DFT results

hydroxylated monoclinic HfO2(001), with 7.6 bridging OH per nm², band of the bend of OH bonded to two Hf (the 3rd highest in wavenumber of 3 such; 2 modes per cell) at the reacting site before the step O-H* + SiMe3(NMe2) → O-SiMe3* + HNMe2, 1.1 nm² cell / PBEsol (remark: not checked against measurements; less sure, as it couples to atoms that were held; rough, from few k-points) / infrared intensity (per cell, summed over both in-plane directions) 240 km/mol
a-SiO₂ with 4.1 surface OH sites per nm², band of the umbrella of CH3 bonded to Si (3 modes per cell) at the reacting site after the step O-H* + SiMe3(OEt) → O-SiMe3* + EtOH, computational cell 1.5 nm² in area / r²SCAN+rVV10 (remark: not checked against measurements; one small patch, and a learned potential made the glass; the product may have lower forms) / infrared intensity (per cell, field normal to the surface) 27 km/mol
(0001) face of beta-Si₃N₄ carrying 6.0 NH₂ sites and 6.0 NH sites per nm², band of the rock of NH2 bonded to Si (one mode per cell) at the reacting site after the step N-HfCl3* + NH3 → N-HfCl2(NH2)* + HCl (earlier: HfCl4 binds at N-H and loses Cl as HCl), computational cell 1.5 nm² in area / PBEsol (remark: not checked against measurements; the product may have lower forms; less sure, as it couples to atoms that were held) / infrared intensity (per cell, field normal to the surface) 10 km/mol
Si(111), with one OH on each top Si atom, band of the O-H stretch of OH bonded to Si (9 modes per cell), 1.2 nm² cell / PBEsol (remark: not checked against measurements; an idealized termination; rough, from few k-points) / infrared intensity (per cell, summed over both in-plane directions) 560 km/mol
Si0.5Ge0.5(100)-(2×1), with one H on each dimer atom, band of the bend of SiH bonded to three Ge (2 modes per cell) at the reacting site before the step Si-H* + HfCl4 → Si-HfCl3* + HCl, 1.2 nm² cell / PBEsol (remark: not checked against measurements; one random arrangement of the alloy; rough, from few k-points) / infrared intensity (per cell, summed over both in-plane directions) 680 km/mol
clean Si0.25Ge0.75(001)-2×1, band of the Si-H stretch of SiH bonded to two Ge and Si (one mode per cell) at the reacting site after the step SiH2Cl2(g) → SiHCl2* + H* (at the two atoms of one dimer (bare Si and bare Si)), computational cell 2.5 nm² in area / PBEsol (remark: not checked against measurements; the product may have lower forms) / infrared intensity (per cell, field normal to the surface) 8.7 km/mol
AlN(10-10), with one NH2 on each top Al and one H on each top N, band of the bend of NH bonded to three Al (the highest in wavenumber of 3 such; one mode per cell) at the reacting site after the step N-H* + HfCl4 → N-HfCl3* + HCl, 0.9 nm² cell / HSE06-D3(BJ) (remark: not checked against measurements; the product may have lower forms) / infrared intensity (per cell, field normal to the surface) 0.1 km/mol
hydroxylated α-Al2O3(0001), with 15.3 bridging OH per nm², band of the O-H stretch of hydrogen-bonded OH bonded to two Al (one mode per cell) at the reacting site after the step O-H* + SiCl4 → O-SiCl3* + HCl, 1.4 nm² cell / PBEsol (remark: not checked against measurements; the product may have lower forms) / infrared intensity (per cell, field normal to the surface) 140 km/mol